First-principles data

crystal  space group  case  theory  remark  result
C10H16N2O7  P1  N vacancy, site 1a at 0.05 0.52 0.8  r²SCAN+rVV10 with HSE06 band edges  -  zero-phonon line (ZPL) for hole capture at q = -1 2.74 eV; lattice relaxation energy for hole capture by the -1 charge state 0.72 eV; average vibrational quantum for hole capture by a center of charge -1 127 meV; classical activation energy for non-radiative capture of a hole by the defect with charge -1 1.41 eV; PL band maximum ħω_max for radiative capture of a VBM hole in charge state -1 2.02 eV; full width at half maximum of the emission band at 300 K for hole capture at charge -1 0.72 eV
AgBi3O10P2  P1, #1  missing O atom, site at 0.82 0.35 0.01, multiplicity 1, Wyckoff letter a  HSE  further charges may be stable  transition level ε(2+/0) measured from the VBM 1.98 eV; transition level ε(2+/0) measured down from the CBM 1.74 eV
barium copper scandium sulfide (BaCuScS3)  Cmcm, #63  Cu on the Sc site, optimal growth conditions for forming the defect  r²SCAN with HSE06 band edges  further charges may be stable  E_form (E_F at midgap) 0.73 eV
Ca3Al2N4  C2/c  Al vacancy  r²SCAN with HSE06 band edges  -  ZPL (e⁻ capture at q = -2) 2.26 eV; lattice reorganization energy λ (e⁻ capture, initial q = -2) 0.72 eV; mean phonon energy of the q → q − 1 electron-capture transition with q = -2 55 meV; lower bound on the Huang–Rhys factor S for electron capture in charge state -2 13.2; classical barrier for nonradiative electron capture in the -2 charge state 0.83 eV; peak photon energy emitted if electron capture by the -2 charge state is radiative 1.55 eV
intermetallic NiAuBi2  P-3m1, #164  (0001) facet, outermost layer Au, subsurface Bi  r²SCAN  -  work function 4.3 eV
Ca3Au3In  Pnma  (001) surface, ending in CaAu over Au  r²SCAN  -  work function 3.1 eV
cadmium tin fluoride (CdSnF6)  R-3, #148  missing F atom  DD-RSH-CAM  -  transition level ε(1+/1-) measured from the VBM 7.87 eV; transition level ε(1+/1-) measured down from the CBM 2.48 eV
Zr0.381Sn0.619O2  P4_2/mnm, #136  random-alloy phase  HSE  -  calculated E_g (with SOC) 3.95 eV; calculated bandgap bowing coefficient b -0.83 eV
SrCo2Sn8  Cccm  (110) surface, ending in half a plane of Sn over Sr  r²SCAN  -  direction-averaged surface stress (tensile positive) 1.4 N/m
Ga2GeS  I-42d, #122  (101) facet, outermost layer half a layer of Ga, subsurface S, Ga and S, from the bulk band edges  HSE  -  conduction band minimum below the vacuum level 3.6 eV
C7H8BNO2  P212121  (001) surface, ending in H over CH, H, H, CO, H, BO, C, HN and CH, from the bulk band edges  HSE  -  ionisation energy 6.8 eV
lanthanum palladium silicide (LaPd2Si2)  I4/mmm, #139  (101) facet, outermost layer Pd, subsurface Si  r²SCAN  -  work function 4.9 eV
Mg2B2O5  P-1  O vacancy, site 2i at 0.06 0.86 0.3  r²SCAN with HSE06 band edges  -  free-to-bound emission linewidth at 300 K (electron capture in charge state +2) 0.96 eV
perovskite TmLaO3  -  missing O atom, direct coordinates 0.45 0.25 0.62, Wyckoff symbol 4c  r²SCAN with HSE06 band edges  further charges may be stable  full width at half maximum of the emission band at 300 K for hole capture at charge +1 0.57 eV
intermetallic MgAu5Ga  P4/mmm, #123  (100) facet, outermost layer half a layer of MgAu2, subsurface Au3Ga  r²SCAN  -  change in distance of the outermost Mg atoms from the slab midplane on relaxation -0.18 Å; change in distance of the outermost Au atoms from the slab midplane on relaxation -0.20 Å
hexagonal Rb3Sb  P63/mmc  Te on Sb's site  HSE  -  transition level ε(1+/0) measured from the VBM 0.63 eV; transition level ε(1+/0) measured down from the CBM 0.02 eV
monoclinic zirconium dioxide  P2_1/c, #14  complex of a Mg atom occupying a Zr lattice site and a Si atom occupying a Zr lattice site  HSE  -  complex binding energy for (Mg_Zr-Si_Zr)′′ formed from Mg_Zr′′ + Si_Zr^× (energy released on pairing) 0.57 eV
bismuth molybdenum oxide (Bi14Mo5O36)  C2, #5  missing O atom, direct coordinates 0.12 0.78 0.02, Wyckoff symbol 4c  r²SCAN with HSE06 band edges  further charges may be stable  zero-phonon line (ZPL) for hole capture at q = +1 2.60 eV; lattice relaxation energy for hole capture by the +1 charge state 0.55 eV; average vibrational quantum for hole capture by a center of charge +1 76 meV; classical activation energy for non-radiative capture of a hole by the defect with charge +1 1.89 eV; PL band maximum ħω_max for radiative capture of a VBM hole in charge state +1 2.05 eV; full width at half maximum of the emission band at 300 K for hole capture at charge +1 0.51 eV
intermetallic BaPdSn  P2_1/c, #14  (001) facet, outermost layer BaSn, subsurface Pd  r²SCAN  -  γ_surf 0.9 J/m²
BaSr5O6  C2/m  (10-1) surface, ending in BaSr5O6 over BaSr5O6  r²SCAN  -  γ_surf 0.6 J/m²
germanium diselenide (GeSe2)  Fdd2, #43  As atom occupying a Ge lattice site, Wyckoff 16b, (x, y, z) = (0.12, 0.14, -0.02)  r²SCAN+rVV10 with HSE06 band edges  -  full width at half maximum of the emission band at 300 K for hole capture at charge 0 0.40 eV
Heusler Rh2CuSn  Fm-3m  (111) surface, ending in half a plane of Cu over Rh  r²SCAN  -  direction-averaged surface stress (tensile positive) 0.9 N/m
Hf2Pd2InSb  I-42d  (101) surface, ending in Pd over HfSb, from the bulk band edges  HSE  -  ionisation energy 4.2 eV
barium gallium oxide (Ba4Ga2O7)  P2_1/c, #14  Mg atom occupying a Ga lattice site, 4e Wyckoff site, (x, y, z) = (0.07, 0.07, 0.2)  r²SCAN with HSE06 band edges  -  free-to-bound emission linewidth at 300 K (electron capture in charge state 0) 0.70 eV